{"formula": "C₆H₉NO₇S", "sg": "No. 2", "xc": "r2SCAN + SOC", "band gap E_g including spin-orbit coupling (r2SCAN) [eV]": 3.24}